Crystal; Symmetry; Method; Remark; Energy relative to the I-43m structure [meV/atom]
In (indium); P6₃/mmc; PBE+D3; doubtful: it includes the strain energy of another functional's geometry; -10.02